## VGe2 in P6_222, #180, (0001) surface plane, 8.8 Å thick film
PBEsol results
surface formation energy: 1.77 J/m^2

## Sr2TiSnO6 in I4/m, (100) surface, 8.4 Å film
PBEsol results
surface formation energy: 1.15 J/m^2

## InGaAlAs3 in Cm, (010) surface, 6.2 Å film
PBE results
surface formation energy: 0.59 J/m^2

## Mg3Zn2O5 in C2/m, #12, (100) surface plane, 12.9 Å thick film
LDA results
remark: doubtful: it includes the strain energy of another functional's geometry
surface formation energy: 3.21 J/m^2

## ThRhAl in P-62m, (10-10) surface, 18.4 Å film
PBEsol results
surface formation energy: 1.66 J/m^2

## 4H hexagonal Ag, (0001) surface plane, 4.7 Å thick film
PBE+D2 results
remark: doubtful: it includes the strain energy of another functional's geometry
surface formation energy: 1.30 J/m^2
lab value: Ag (Fm-3m): mean surface energy = 1.14 J/m² (crystal-vapour)

## CoPdNi in P3m1, (11-20) surface, 6.5 Å film
PBEsol results
surface formation energy: 2.17 J/m^2

## HfZr2CN2 in Imm2, #44, (010) surface plane, 4.6 Å thick film
PET-MAD-S 1.6 (machine-learned potential) results
surface formation energy: 1.79 J/m^2

## NiSi in Pmmn, #59, (010) surface plane, 6.5 Å thick film
MACE-MPA-0 (machine-learned potential) results
remark: doubtful
surface formation energy: 1.67 J/m^2

## In3Al2As5 in R3m, #160, (11-20) surface plane, 4.2 Å thick film
PBEsol results
surface formation energy: 0.51 J/m^2

## SrPd2P2 in I4/mmm, #139, (100) surface plane, 4.2 Å thick film
PET-MAD-S 1.6 (machine-learned potential) results
surface formation energy: 0.84 J/m^2

## SnGeO4 in Cmmm, (010) surface, 10.0 Å film
PBE results
surface formation energy: 0.99 J/m^2

## rock-salt HfN in Fm-3m, (001) surface, 9.1 Å film
PBEsol results
remark: doubtful: it includes the strain energy of another functional's geometry
surface formation energy: 1.95 J/m^2

## Nb, (001) surface plane, 21.5 Å thick film
PBE results
surface formation energy: 2.30 J/m^2
lab value: Nb (Im-3m): mean surface energy = 2.1 J/m² (high temperature, near melting point)

## In3P2As in P3m1, #156, (11-20) surface plane, 8.4 Å thick film
revTPSS results
remark: doubtful: it includes the strain energy of another functional's geometry
surface formation energy: 0.52 J/m^2

## lautite (CuAsS), (100) surface plane, 22.3 Å thick film
MACE-MPA-0 (machine-learned potential) results
surface formation energy: 0.35 J/m^2